Simulation summary

Task: estimate the HSE06 result for a vacancy of Si next to interstitial H in zinc-blende SiGe in F-43m (an ordered alloy, charge 0, spin 1/2, about Cs symmetry, nucleus: Ge with 4 Si at 2.40 to 2.41 Å, 3.96 Å from the atom with the most spin, mean of 2 alike) (remark: the isotropic part lacks core polarization).
Answer: isotropic ⁷³Ge hyperfine coupling a -11.3 MHz and axial ⁷³Ge hyperfine coupling b (A∥ = a + 2b) -2.30 MHz

Task: estimate the DD-PBE0 on HSE06 geometries result for a monovacancy (Vac_Ge) in Ge (at the measured lattice, charge -1, spin 1/2, about Cs symmetry, nucleus: Ge with 4 Ge at 2.46 to 2.53 Å, 5.75 Å from the atom with the most spin) (remark: probably depends on the cell's size; sensitive to the k-mesh; the isotropic part lacks core polarization).
Answer: isotropic ⁷³Ge hyperfine coupling a -11.9 MHz and axial ⁷³Ge hyperfine coupling b (A∥ = a + 2b) -1.59 MHz